DFT results

a constant relaxation time in r2SCAN with spin-orbit coupling gives ScSeCl in Pmmn, orthorhombic (temperature: 600, doping: 21) a thermoelectric power for 10²¹ electrons/cm³ at 600 K assuming a constant relaxation time of -155 μV/K and a Seebeck coefficient at 600 K and a hole concentration of 10²¹ cm⁻³ in the constant relaxation time approximation of 30 μV/K.

Boltzmann transport at a constant relaxation time (r2SCAN's bands fitted to HSE06's, with spin-orbit coupling) predicts that NaCuH2 in I-42d, tetragonal (temperature: 600, bands: hse06, doping: 21) has a thermoelectric power for 10²¹ electrons/cm³ at 600 K assuming a constant relaxation time of -83 μV/K, an electron transport effective mass at 600 K and a carrier density of 10²¹ cm⁻³ of 0.51 mₑ, a Nv*K* (n-type, n = 10²¹ cm⁻³, T = 600 K) of 4.8, an n-type PF_max (600 K, τ = 10 fs) of 38.9 μW/(cm K²), a peak thermoelectric power factor (PF) for electrons along the most favorable axis at 600 K with a constant relaxation time of 10 fs of 47.3 μW/(cm K²) and a ratio of the maximum n-type power factor along the best axis to the worst-axis power factor at the same carrier concentration and 600 K of 1.4.

Boltzmann transport at a constant relaxation time (r2SCAN's bands fitted to HSE06's, with spin-orbit coupling) gives double perovskite Ba2InTaO6 (temperature: 600, bands: hse06, doping: 21) a thermoelectric power for 10²¹ electrons/cm³ at 600 K assuming a constant relaxation time of -242 μV/K, an electron transport effective mass at 600 K and a carrier density of 10²¹ cm⁻³ of 4.10 mₑ, a Nv*K* (n-type, n = 10²¹ cm⁻³, T = 600 K) of 2.2, an n-type PF_max (600 K, τ = 10 fs) of 40.3 μW/(cm K²), a peak thermoelectric power factor (PF) for electrons along the most favorable axis at 600 K with a constant relaxation time of 10 fs of 40.3 μW/(cm K²) and a ratio of the maximum n-type power factor along the best axis to the worst-axis power factor at the same carrier concentration and 600 K of 1.0.

a constant relaxation time in r2SCAN with spin-orbit coupling predicts that Li3TlTiSe4 in P-43m, cubic (temperature: 600, doping: 21) has a thermoelectric power for 10²¹ electrons/cm³ at 600 K assuming a constant relaxation time of -128 μV/K and a Seebeck coefficient at 600 K and a hole concentration of 10²¹ cm⁻³ in the constant relaxation time approximation of 182 μV/K.

a constant relaxation time in r2SCAN with spin-orbit coupling gives Tl3VS4 in I-43m, cubic (temperature: 600, doping: 21) a thermoelectric power for 10²¹ electrons/cm³ at 600 K assuming a constant relaxation time of -199 μV/K and a Seebeck coefficient at 600 K and a hole concentration of 10²¹ cm⁻³ in the constant relaxation time approximation of 216 μV/K.

a constant relaxation time in r2SCAN gives beta-PtO2 in Pnnm (temperature: 600, doping: 21) a thermoelectric power for 10²¹ electrons/cm³ at 600 K assuming a constant relaxation time of -237 μV/K and a Seebeck coefficient at 600 K and a hole concentration of 10²¹ cm⁻³ in the constant relaxation time approximation of 226 μV/K.

a constant relaxation time in r2SCAN with spin-orbit coupling gives HfS3 in P21/m, monoclinic (temperature: 600, doping: 21) a thermoelectric power for 10²¹ electrons/cm³ at 600 K assuming a constant relaxation time of -88 μV/K and a Seebeck coefficient at 600 K and a hole concentration of 10²¹ cm⁻³ in the constant relaxation time approximation of 138 μV/K.

a constant relaxation time in r2SCAN with spin-orbit coupling predicts that MgO2 in Pnnm, orthorhombic (temperature: 600, doping: 21) has a thermoelectric power for 10²¹ electrons/cm³ at 600 K assuming a constant relaxation time of -108 μV/K and a Seebeck coefficient at 600 K and a hole concentration of 10²¹ cm⁻³ in the constant relaxation time approximation of 283 μV/K.